{"compound": "Si (elemental silicon)", "system": "sodium interstitial next to a substitutional zinc dopant, charge 0, spin 1/2, about Cs symmetry, nucleus: Na with 1 Zn at 2.50 Å and 9 Si at 2.54 to 2.83 Å, part of the defect, 2.77 Å from the atom with the most spin", "method": "HSE06", "remark": "probably depends on the cell's size; the isotropic part lacks core polarization", "principal ²³Na hyperfine coupling constant (smallest in magnitude) [MHz]": 0.39, "principal component of the sodium-23 hyperfine interaction with the second-largest magnitude [MHz]": -5.53, "largest-magnitude principal value of the ²³Na hyperfine tensor [MHz]": -5.75}
{"compound": "MgO", "space_group": "Fm-3m", "system": "B on Mg's site next to Na on Mg's site, charge +1, spin 1/2, about C1 symmetry, nucleus: Na with 6 O at 2.20 to 2.28 Å, part of the defect, 2.27 Å from the atom with the most spin", "method": "HSE06", "remark": "the isotropic part lacks core polarization", "principal ²³Na hyperfine coupling constant (smallest in magnitude) [MHz]": 2.57, "principal component of the sodium-23 hyperfine interaction with the second-largest magnitude [MHz]": -4.81, "largest-magnitude principal value of the ²³Na hyperfine tensor [MHz]": -4.87}